Na4O(O2) (C2/m) by r²SCAN+rVV10 → net magnetization 0.00 μ_B/atom
NaSbO3 (R-3c) by r²SCAN → net magnetization 0.00 μ_B/atom
CsRb2Cl3 (P-3m1) by r²SCAN → net magnetization 0.00 μ_B/atom
TaS2 (R-3m) by optB86b-vdW → net magnetization 0.00 μ_B/atom
Cu2HgIn3 (Pmma) by r²SCAN → net magnetization 0.00 μ_B/atom
RhBe2Zn (Fm-3m) by r²SCAN → net magnetization 0.00 μ_B/atom
Ba2PtTiO6 (Fm-3m) by HSE → net magnetization 0.00 μ_B/atom
RbInBr2 (Amm2) by r²SCAN+rVV10 → net magnetization 0.00 μ_B/atom
Hf6OsTe2 (P-62m) by rev-vdW-DF2 → net magnetization 0.00 μ_B/atom
NaLi2BN2 (I4mm) by r²SCAN → net magnetization 0.00 μ_B/atom
RbLiPb2Te3 (P-6m2) by r²SCAN+rVV10 → net magnetization 0.00 μ_B/atom
L12 Ni3Ge (Pm-3m) by r²SCAN → net magnetization 0.00 μ_B/atom
LiSrBi (P63/mmc) by r²SCAN → net magnetization 0.00 μ_B/atom
GeP (Fm-3m) by GGA-PBEsol → net magnetization 0.00 μ_B/atom
ThUOs4 (F-43m) by r²SCAN → net magnetization 0.35 μ_B/atom
Ti2Ag2In (I4/mmm) by r²SCAN → net magnetization 0.00 μ_B/atom
YAuAs (P63/mmc) by r²SCAN → net magnetization 0.00 μ_B/atom
Y2RuRhB4 (P21/m) by GGA-PBE → net magnetization 0.00 μ_B/atom
CaYbSn2 (P4/mmm) by r²SCAN → net magnetization 0.00 μ_B/atom
LaSi3N5 (P212121) by r²SCAN → net magnetization 0.00 μ_B/atom
BaTl (Pm-3m) by HSE → net magnetization 0.00 μ_B/atom
Sc2Zr4NbIr3 (P4/mbm) by r²SCAN → net magnetization 0.00 μ_B/atom
Ca2SiSe4 (Pnma) by r²SCAN+rVV10 → net magnetization 0.00 μ_B/atom
ThRh4Si6 (P-6m2) by r²SCAN → net magnetization 0.00 μ_B/atom